Simulation summary

| Formula | System | Theory | Remark | Gibbs free energy of the third intermediate (adduct) relative to the separated reactants at 25 °C [kJ mol⁻¹] | Gibbs free energy of the fourth transition state (H transfer) relative to the separated reactants at 25 °C [kJ mol⁻¹] | Free energy ΔG of the fourth reaction intermediate referenced to infinitely separated reactants (adduct, 25 °C) [kJ mol⁻¹] | ΔG(TS5, Si-N breaking) at 25 °C relative to separated reactants [kJ mol⁻¹] | ΔG of the product complex vs. separated reactants (25 °C) [kJ mol⁻¹] |
|---|---|---|---|---|---|---|---|---|
| aqueous cleavage of the Si-N bond of SiH2(NH2)-NHSiH3 (a cluster model of hydrogen-rich nitride or polysilazane) by F⁻ | 3 further explicit waters, etchant at 1 mol/L, associative path | DLPNO-CCSD(T)/CBS//B3LYP-D4 plus ωB97M-V/SMD solvation | this method missed its lab check | 35.3 | 58.1 | 49.6 | 51.8 | 1.0 |